Simulation summary

At the r2SCAN+rVV10 level, a F4̄3m InAs(110)/R3̄ MgPSe₃(0001) stack shows a work of separation of 0.201 J m⁻², a shortest interatomic distance across the interface of 3.58 Å and a potential step due to the interface dipole of 0.148 eV.
According to r2SCAN+rVV10, a Pm3̄n Nb₃Te(110)/Fm3̄m K₂S(110) stack (remark: this method failed a lab check: work of separation) has a work of separation of 1.52 J m⁻².
At the r2SCAN+rVV10 level, a Pm3̄m TmIn₃(110)/P4/nmm CaHBr(001) stack (remark: this method failed a lab check: work of separation) shows a work of separation of 0.383 J m⁻².
At the r2SCAN+rVV10 level, a P3̄m1 La₂O₂Se(0001)/P3̄m1 TiS₂(0001) stack shows a work of separation of 0.427 J m⁻², a shortest interatomic distance across the interface of 3.04 Å and a potential step due to the interface dipole of -1.44 eV.
At the r2SCAN+rVV10 level, a Fm3̄m TiN(100)/P2₁/m MoTe₂(001) stack shows a work of separation of 0.893 J m⁻², a shortest interatomic distance across the interface of 2.82 Å and a ΔΦ (TiN relative to MoTe₂) of -1.91 eV.
At the r2SCAN+rVV10 level, a Fm3̄m ThGe(100)/P6/mmm NbB₂(101̄1) stack shows a work of separation of 2.67 J m⁻², a shortest interatomic distance across the interface of 2.41 Å and a ΔΦ (ThGe relative to NbB₂) of -0.629 eV.
At the r2SCAN+rVV10 level, Cmcm Fe3Al2Si4(001) on P63/mmc GaS(0001) (remark: this method failed a lab check: work of separation) shows a work of separation of 1.16 J m⁻².
According to r2SCAN+rVV10, a P4̄m2 InGaSb₂(100) [zincblende (110)]/F4̄3m AlP(110) stack has a work of separation of 0.736 J m⁻², a shortest interatomic distance across the interface of 2.33 Å and a potential step due to the interface dipole of -0.515 eV.
At the r2SCAN+rVV10 level, a P2/c ZnWO₄(010)/P4₂/mnm SnO₂(100) stack, fit 2 shows a work of separation of 0.890 J m⁻², a shortest interatomic distance across the interface of 1.94 Å and a potential step due to the interface dipole of -1.08 eV.
According to r2SCAN+rVV10, P42/nmc ZrO2(001) on P-4m2 InGaAs2(001) [zincblende (100)], fit 2 has a work of separation of 0.659 J m⁻², a shortest interatomic distance across the interface of 1.92 Å and a potential step due to the interface dipole of -0.548 eV.
According to r2SCAN+rVV10, an Imma BaAg₂(011)/Cmcm BaPd(010) stack has a work of separation of 0.759 J m⁻², a shortest interatomic distance across the interface of 2.84 Å and a ΔΦ (BaAg₂ relative to BaPd) of 0.176 eV.
At the r2SCAN+rVV10 level, a Pmmn Cu₃Al(001)/Fm3̄m Ac(100) stack shows a work of separation of 2.34 J m⁻², a shortest interatomic distance across the interface of 3.05 Å and a ΔΦ (Cu₃Al relative to Ac) of 2.24 eV.
According to r2SCAN+rVV10, an I4/mmm Ba₂SnO₄(001)/P6₃/mmc InGaO₃(112̄0) stack has a work of separation of 1.74 J m⁻², a shortest interatomic distance across the interface of 2.13 Å and a potential step due to the interface dipole of -2.86 eV.
At the r2SCAN+rVV10 level, a F4̄3m GaAs(110)/P2/c YTaO₄(001) stack shows a work of separation of 0.574 J m⁻², a shortest interatomic distance across the interface of 1.93 Å and a potential step due to the interface dipole of 0.546 eV.
At the r2SCAN+rVV10 level, an Immm K₂PtS₂(001)/C2/c MgGeO₃(110) stack shows a work of separation of 0.385 J m⁻², a shortest interatomic distance across the interface of 2.70 Å and a potential step due to the interface dipole of -1.74 eV.
At the r2SCAN+rVV10 level, a F4̄3m AlP(111)A/Pmn2₁ Cu₂MgSiSe₄(010) stack shows a work of separation of 0.841 J m⁻², a shortest interatomic distance across the interface of 2.27 Å and a potential step due to the interface dipole of 0.0829 eV.
According to r2SCAN+rVV10, a P4/mmm TiAlN₂(001) [rock salt (100)]/P2₁/m MoTe₂(001) stack has a work of separation of 1.07 J m⁻², a shortest interatomic distance across the interface of 2.78 Å and a ΔΦ (TiAlN₂ relative to MoTe₂) of -3.06 eV.
At the r2SCAN+rVV10 level, R-3m Ge4As2Te7(0001) on P42/nmc HfO2(101) shows a work of separation of 0.348 J m⁻², a shortest interatomic distance across the interface of 2.91 Å and a potential step due to the interface dipole of -0.249 eV.
According to r2SCAN+rVV10, a Fm3̄m Mg₂Sn(111)/Pm3̄m BaZrO₃(110) stack has a work of separation of 1.01 J m⁻², a shortest interatomic distance across the interface of 1.93 Å and a potential step due to the interface dipole of 0.594 eV.
According to r2SCAN+rVV10, a F4̄3m SiC(111)B/P6₃/mmc MoTe₂(0001) stack has a work of separation of 0.689 J m⁻², a shortest interatomic distance across the interface of 2.64 Å and a potential step due to the interface dipole of 0.664 eV.
According to r2SCAN+rVV10, a Pnma LaGaO₃(001)/Pnma NdRhO₃(100) stack has a work of separation of 3.38 J m⁻², a shortest interatomic distance across the interface of 1.98 Å and a potential step due to the interface dipole of 0.377 eV.
At the r2SCAN+rVV10 level, C2/m NbTe2(20-1) on Pm-3m AuZn(110) shows a work of separation of 0.861 J m⁻², a shortest interatomic distance across the interface of 2.74 Å and a ΔΦ (NbTe₂ relative to AuZn) of 0.189 eV.
At the r2SCAN+rVV10 level, a F4̄3m GaAs(110)/I4/mmm Dy₂O₂Te(103) stack shows a work of separation of 0.631 J m⁻², a shortest interatomic distance across the interface of 1.99 Å and a potential step due to the interface dipole of 0.793 eV.
At the r2SCAN+rVV10 level, a Fm3̄m BaTe(100)/Fm3̄m CaF₂(110) stack shows a work of separation of 0.398 J m⁻², a shortest interatomic distance across the interface of 2.66 Å and a potential step due to the interface dipole of 1.08 eV.